Computed values

compound & symmetry & system & theory & remark & result & measured \\
\hline
Nb4V4Ru4Al3Ga & P-43m, no. 215 & at the lattice parameters of Nb4Mn4Ru4Al3Ga & r²SCAN & - & density of states within about 0.4 eV of the Fermi energy 0.197 states/eV per atom; spin polarization around the Fermi energy -11.98 %; maximum spin magnetic moment on a single atom 2.301 μ_B & - \\
C4H6As10 & P21/c, no. 14 & at a pressure of 2 GPa & PBEsol+D3(BJ) & - & density of states within about 0.4 eV of the Fermi energy 0.110 states/eV per atom & - \\
V11Co & Immm, no. 71 & - & HISS & - & density of states within about 0.4 eV of the Fermi energy 0.927 states/eV per atom & - \\
Au6In5Bi & R32, no. 155 & +1.5% uniaxial strain parallel to [1-100] & OFR2 & - & density of states within about 0.4 eV of the Fermi energy 0.372 states/eV per atom & - \\
TiHf2VO8 & C222 & on the lattice of TiHf2NbO8 & r²SCAN & doubtful & density of states within about 0.4 eV of the Fermi energy 0.116 states/eV per atom & - \\
MgAu2SiS2TeSe & Cc & - & r²SCAN & - & density of states within about 0.4 eV of the Fermi energy 0.276 states/eV per atom & - \\
InSbTe3 & Cmm2, no. 35 & - & vdW-DF-C09 & - & density of states within about 0.4 eV of the Fermi energy 0.359 states/eV per atom & - \\
Co6VSi4 & P-6m2, no. 187 & at the lattice parameters of Co6ZrSi4 & GGA-PBEsol & - & density of states within about 0.4 eV of the Fermi energy 1.005 states/eV per atom; spin polarization around the Fermi energy 23.29 %; maximum spin magnetic moment on a single atom 1.040 μ_B & - \\
Cd3N2 & C2/m, no. 12 & - & EV93 & - & density of states within about 0.4 eV of the Fermi energy 0.089 states/eV per atom & - \\
Rh6CoNiAl8 & I4/mmm, no. 139 & -1.5% biaxial strain parallel to (001) & r²SCAN & - & density of states within about 0.4 eV of the Fermi energy 0.356 states/eV per atom; strain energy Es 6.730 meV atom⁻¹; average in-plane stress (σxx + σyy)/2 (tensile > 0) -5.108 GPa & - \\
VWO5 & C2/c & - & vdW-DF-cx & - & density of states within about 0.4 eV of the Fermi energy 0.383 states/eV per atom & - \\
In2BiSe & Cmmm, no. 65 & - & GGA-PBEsol & - & density of states within about 0.4 eV of the Fermi energy 0.356 states/eV per atom & - \\
TaNb2Mn3 & I4/mmm, no. 139 & I4/mmm atomic arrangement with 67% mixed pairs & GGA-PBEsol & - & density of states within about 0.4 eV of the Fermi energy 0.458 states/eV per atom; ΔE vs. P4/mmm order 0.348 meV atom⁻¹ & - \\
CoGe2 & Cmce, no. 64 & +4.5% biaxial strain in (100), no Poisson relaxation & r²SCAN & - & density of states within about 0.4 eV of the Fermi energy 0.504 states/eV per atom; strain energy Es 53.12 meV atom⁻¹; average in-plane stress (σxx + σyy)/2 (tensile > 0) 12.12 GPa & - \\
SrMoW5S8 & P1 & at 5 GPa & DFT-LDA & - & density of states within about 0.4 eV of the Fermi energy 0.465 states/eV per atom & - \\
IrO2 & Pa-3 & at 20 GPa & vdW-DF-cx & - & density of states within about 0.4 eV of the Fermi energy 0.591 states/eV per atom & - \\
MgMnCoPt & F-43m, no. 216 & - & GGA-PBEsol & doubtful & density of states within about 0.4 eV of the Fermi energy 0.744 states/eV per atom; spin polarization around the Fermi energy 26.41 % & - \\
TiCoPtZn & I-4m2, no. 119 & - & HSEsol & - & density of states within about 0.4 eV of the Fermi energy 0.265 states/eV per atom; maximum spin magnetic moment on a single atom 1.769 μ_B & - \\
Fe5BGe2 & I4/mcm, no. 140 & +1% biaxial strain parallel to (100) & GGA-PBEsol & - & density of states within about 0.4 eV of the Fermi energy 0.901 states/eV per atom; spin polarization around the Fermi energy -55.28 %; maximum spin magnetic moment on a single atom 2.022 μ_B; strain energy Es 1.816 meV atom⁻¹; average in-plane stress (σxx + σyy)/2 (tensile > 0) 2.864 GPa & - \\
Sc2CrAuC & Cmmm & spins up-up-down & mBEEF & - & density of states within about 0.4 eV of the Fermi energy 0.483 states/eV per atom; spin polarization around the Fermi energy -0.51 %; maximum spin magnetic moment on a single atom 2.793 μ_B & - \\
L12-ordered CoPt3 & - & parallel magnetic moments & MS0 & - & density of states within about 0.4 eV of the Fermi energy 1.252 states/eV per atom; spin polarization around the Fermi energy -47.26 %; maximum spin magnetic moment on a single atom 2.229 μ_B & CoPt3 (L1_2 ordered, Pm-3m): ordered moment = 1.64 μB (for Co, bulk, chemically ordered, polarized neutron scattering) \\
LaFe4Al8 & I4/mmm, no. 139 & - & r2SCAN+rVV10 & - & density of states within about 0.4 eV of the Fermi energy 0.514 states/eV per atom; spin polarization around the Fermi energy -41.07 %; maximum spin magnetic moment on a single atom 2.093 μ_B & - \\
Ti2SnPtS8 & P2/m & - & rev-vdW-DF2 & - & density of states within about 0.4 eV of the Fermi energy 0.252 states/eV per atom & - \\
Cs3RbIr2Cl2Br10 & Pmm2 & at 2 GPa & DFT-LDA & - & density of states within about 0.4 eV of the Fermi energy 0.787 states/eV per atom & - \\
TiMo3SSe7 & Cm, no. 8 & at a pressure of 1 GPa & DFT-LDA & - & density of states within about 0.4 eV of the Fermi energy 0.365 states/eV per atom & - \\
LiZrCoPb & P4222, no. 93 & - & BEEF-vdW & - & density of states within about 0.4 eV of the Fermi energy 0.554 states/eV per atom; spin polarization around the Fermi energy -28.16 %; maximum spin magnetic moment on a single atom 0.829 μ_B & - \\
Ni12AlP3 & P4/mmm, no. 123 & +1.6% biaxial strain in (100), no Poisson relaxation & HISS & - & density of states within about 0.4 eV of the Fermi energy 0.369 states/eV per atom; strain energy Es 8.175 meV atom⁻¹; average in-plane stress (σxx + σyy)/2 (tensile > 0) 7.604 GPa & - \\
Zr2IrCo & R-3m, no. 166 & at the lattice parameters of Ti2IrCo & r²SCAN & - & density of states within about 0.4 eV of the Fermi energy 0.475 states/eV per atom; maximum spin magnetic moment on a single atom 1.349 μ_B & - \\
Ruddlesden–Popper Sr3V2O7 & I4/mmm, no. 139 & - & SOGGA11 & - & density of states within about 0.4 eV of the Fermi energy 0.338 states/eV per atom; spin polarization around the Fermi energy 3.07 %; maximum spin magnetic moment on a single atom 0.076 μ_B & - \\
TaNb3Fe8 & R3m, no. 160 & nonmagnetic calculation & HSE & doubtful: the cells may differ in a second way, such as a distortion that only some of them made, so their differences needn't come from the stated change & density of states within about 0.4 eV of the Fermi energy 0.966 states/eV per atom; energy relative to the ferromagnetically initialized state 1494 meV per Fe atom & - \\
U2RuGa8 & P4/mmm, no. 123 & - & PBEsol+SOC & not the ground state; doubtful & density of states within about 0.4 eV of the Fermi energy 1.161 states/eV per atom; maximum spin magnetic moment on a single atom 0.994 μ_B; largest orbital moment magnitude on any atom 1.161 μ_B & - \\
CaY3Al8 & R3m & -3% biaxial strain in the (0001) plane & r²SCAN & - & density of states within about 0.4 eV of the Fermi energy 0.492 states/eV per atom; strain energy Es 20.17 meV atom⁻¹; average in-plane stress (σxx + σyy)/2 (tensile > 0) -5.632 GPa & - \\